Q: What does DFT (r2SCAN) give for O diffusion along the coincidence interface of Mo(110) with Ta-terminated WC-type TaN(0001) (matched at 15:14 surface cells, rotated by 0.4°, TaN strained by 1.4% and -0.7%) (remark: this method missed its lab check; an idealized interface; the saddle lies below the minimum in this method, so it's no true barrier)?
A: The activation energy in the easiest direction minus the bulk's is 1.78 eV and the activation energy in the easiest direction minus the bulk's, plus the segregation energy is -0.84 eV.

Task: estimate the RPBE result for Cu diffusion along the Σ9 (221)[1-10] symmetric tilt grain boundary in fcc Au (remark: the same calculation in r2SCAN missed its lab check; may depend on the cell's width).
Answer: activation energy in the easiest direction minus the bulk's -0.14 eV and activation energy in the easiest direction minus the bulk's, plus the segregation energy -0.16 eV

Task: estimate the DFT (r2SCAN) result for Ru self-diffusion along the Σ7 (21-30)[0001] symmetric tilt grain boundary in hcp Ru (remark: this method missed its lab check; may depend on the cell's width).
Answer: activation energy in the easiest direction minus the bulk's -3.17 eV

Q: What does DFT-PBEsol give for O diffusion along the Σ13 (510)[001] symmetric tilt grain boundary in bcc Mo (remark: the same calculation in r2SCAN missed its lab check; the saddle lies below the minimum in this method, so it's no true barrier)?
A: The activation energy in the easiest direction minus the bulk's is 0.67 eV and the activation energy in the easiest direction minus the bulk's, plus the segregation energy is -1.93 eV.

Task: estimate the DFT-PBEsol result for grain boundary diffusion of Re along the Σ5 (210)[001] symmetric tilt grain boundary in fcc Ir (remark: the same calculation in r2SCAN missed its lab check; not relaxed in its magnetic state).
Answer: activation energy in the easiest direction minus the bulk's -2.07 eV and activation energy in the easiest direction minus the bulk's, plus the segregation energy -2.15 eV